First-principles data

HSE06 predicts that Nb2SnC in Cmcm has a density of states within about 0.4 eV of the Fermi energy of 0.362 states/eV per atom.
LDA gives Ti3TaCo4Si4 in Pmm2 a density of states within about 0.4 eV of the Fermi energy of 0.848 states/eV per atom.
GGA-PBEsol gives a neutral Ni self-interstitial (Ni$_\text{i}$) in nickel niobium germanide (NiNbGe$_{2}$) in P4/nmm (simulation box of 32 atoms) (remark: doubtful: the average over energy may be far from the value at the Fermi level itself, and can even change the other way) a density of states within about 0.4 eV of the Fermi energy of 0.597 states/eV per atom.
rVV10 predicts that PdNb2TeSe5 in Cm has a density of states within about 0.4 eV of the Fermi energy of 0.244 states/eV per atom and a mixing energy relative to PdNb$_{2}$Se$_{6}$ and PdNb$_{2}$Te$_{6}$ in the C2/m structure of -2.846 meV per atom.
HSE12 gives platinum palladium telluride (PtPd$_{3}$Te$_{8}$) in P$\bar{3}$m1 a density of states within about 0.4 eV of the Fermi energy of 0.330 states/eV per atom.
r²SCAN+SOC gives Ga at the Zn position (Ga$_\text{Zn}$) in Ba$_{4}$ZnIn$_{2}$ intermetallic in I4/mmm (1 out of 4) a density of states within about 0.4 eV of the Fermi energy of 0.870 states/eV per atom.
MS1 gives ScRuPtSn intermetallic in I$\bar{4}$m2 a density of states within about 0.4 eV of the Fermi energy of 0.261 states/eV per atom.
vdW-DF-C09 gives Pd at the Cu position (Pd$_\text{Cu}$) (site 1 of 3) in AgCu$_{3}$Al$_{6}$ intermetallic in P3m1 (1 out of 12) a density of states within about 0.4 eV of the Fermi energy of 0.272 states/eV per atom.
GGA-PBEsol predicts that Pd$_{2}$Ag$_{2}$Al intermetallic in I4/mmm has a density of states within about 0.4 eV of the Fermi energy of 0.282 states/eV per atom.
HSE06 gives Sn at the In position (Sn$_\text{In}$) (site 1 of 3) in Ti$_{6}$TaIn$_{5}$ intermetallic in Cmmm (6.67% Sn substitution) a density of states within about 0.4 eV of the Fermi energy of 0.639 states/eV per atom.
GGA-PBEsol gives vanadium at the Nb position in hafnium niobium carbide (HfNb$_{2}$C$_{2}$) in C2/m (1 out of 14) a density of states within about 0.4 eV of the Fermi energy of 0.342 states/eV per atom.
vdW-DF-cx predicts that Li substituting for Cu (site 1 of 3) in Co7Cu3 in P3m1 (16.7% Li) has a density of states within about 0.4 eV of the Fermi energy of 0.876 states/eV per atom, a near-E$_{F}$ spin polarization of -46.99 %, a net spin magnetic moment per cell of 21.51 μB and a largest single-site spin moment (m$_{max}$) of 1.557 μB.
HSE06 predicts that P at the Sb position (P$_\text{Sb}$) in gold antimonide (Au$_{3}$Sb$_{2}$) in Ibam (25% P substitution) has a density of states within about 0.4 eV of the Fermi energy of 0.346 states/eV per atom.
r²SCAN predicts that Pt substituting for Fe in fcc Fe in Fm-3m (1 in 27) has a density of states within about 0.4 eV of the Fermi energy of 0.865 states/eV per atom, a near-E$_{F}$ spin polarization of -67.71 %, a net spin magnetic moment per cell of 74.74 μB and a largest single-site spin moment (m$_{max}$) of 2.969 μB.
LDA predicts that Hg at the Al position (Hg$_\text{Al}$) in Ti$_{3}$ZnAl intermetallic in C2/c (1 out of 6) has a density of states within about 0.4 eV of the Fermi energy of 0.980 states/eV per atom.
optB86b-vdW gives hafnium copper phosphide (Hf$_{4}$CuP) in P4/mcc a density of states within about 0.4 eV of the Fermi energy of 0.831 states/eV per atom.
r²SCAN predicts that neutral In on the Pd site (In$_\text{Pd}$) (site 3 of 3) in Ba$_{2}$Pd$_{4}$InSn$_{3}$ intermetallic in P$\bar{4}$m2 (simulation box of 30 atoms) has a density of states within about 0.4 eV of the Fermi energy of 0.525 states/eV per atom.
r²SCAN predicts that a neutral Mg-on-Sn antisite (5-fold site) in Sr2Mg4Sn3Bi in P-4m2 (30-atom cell) has a density of states within about 0.4 eV of the Fermi energy of 0.268 states/eV per atom.
vdW-DF2 predicts that Y3IrNi2Al3 in P31m has a density of states within about 0.4 eV of the Fermi energy of 0.766 states/eV per atom.
HSE06 predicts that Hf at the Sr position (Hf$_\text{Sr}$) in strontium zinc germanide (SrZn$_{4}$Ge$_{3}$) in P4/mmm (25% Hf substitution) has a density of states within about 0.4 eV of the Fermi energy of 0.197 states/eV per atom.
LDA predicts that S at the O position (S$_\text{O}$) in chromium tin oxide (CrSnO$_{2}$) in R$\bar{3}$m (1 out of 14) has a density of states within about 0.4 eV of the Fermi energy of 0.276 states/eV per atom, a near-E$_{F}$ spin polarization of 52.56 %, a net spin magnetic moment per cell of 20.39 μB and a largest single-site spin moment (m$_{max}$) of 2.825 μB.
GGA-PBEsol gives lanthanum bismuth nitride (La$_{7}$Bi$_{3}$N$_{2}$) in Cmmm a density of states within about 0.4 eV of the Fermi energy of 0.792 states/eV per atom, a Hill-averaged shear modulus G$_{H}$ of 32.06 GPa, an E$_{VRH}$ of 82.23 GPa, a ν$_{VRH}$ of 0.282, a longitudinal wave velocity of the polycrystalline aggregate of 3.546 km/s and a polycrystalline shear wave velocity of 1.953 km/s.
HISS gives yttrium palladium zinc silicide (Y$_{2}$Pd$_{4}$ZnSi$_{3}$) in P$\bar{4}$m2 a density of states within about 0.4 eV of the Fermi energy of 0.389 states/eV per atom.
HSE06 gives YScPt intermetallic in P31m a density of states within about 0.4 eV of the Fermi energy of 0.749 states/eV per atom.
r²SCAN predicts that Zr at the Fe position (Zr$_\text{Fe}$) (site 1 of 2) in iron oxide (Fe$_{3}$O$_{4}$) in Amm2 (1 out of 18) has a density of states within about 0.4 eV of the Fermi energy of 0.302 states/eV per atom, a near-E$_{F}$ spin polarization of -21.00 %, a net spin magnetic moment per cell of 4.725 μB and a largest single-site spin moment (m$_{max}$) of 3.833 μB.
SOGGA predicts that a neutral Ca self-interstitial (Ca$_\text{i}$) in CaYPd$_{6}$ intermetallic in P$\bar{6}$m2 (simulation box of 24 atoms) has a density of states within about 0.4 eV of the Fermi energy of 0.453 states/eV per atom.
BEEF-vdW predicts that Y4Hf2AsP5 in C2/m has a density of states within about 0.4 eV of the Fermi energy of 0.266 states/eV per atom and a mixing energy relative to Y$_{2}$HfP$_{3}$ and Y$_{2}$HfAs$_{3}$ in the P$\bar{3}$m1 structure of -0.301 meV per atom.
HISS gives Ca4Y3ScTe8 in R-3m a density of states within about 0.4 eV of the Fermi energy of 0.400 states/eV per atom.
LDA gives Zn$_{7}$Al intermetallic in P$\bar{6}$m2 a density of states within about 0.4 eV of the Fermi energy of 0.240 states/eV per atom.
GGA-PBEsol gives the neutral Zn vacancy (V$_\text{Zn}$) in titanium zinc germanide (Ti$_{4}$ZnGe$_{7}$) in I$\bar{4}$m2 (simulation box of 48 atoms) a density of states within about 0.4 eV of the Fermi energy of 0.449 states/eV per atom.
r²SCAN gives neutral Ti on the Sc site (Ti$_\text{Sc}$) (site 3 of 5) in Sc$_{12}$TiIn$_{3}$ intermetallic in P4/mmm (simulation box of 32 atoms) a density of states within about 0.4 eV of the Fermi energy of 1.369 states/eV per atom.
HSE06+D3(BJ) gives zirconium titanium tin selenide (ZrTi$_{2}$SnSe$_{8}$) in C2/m a density of states within about 0.4 eV of the Fermi energy of 0.121 states/eV per atom.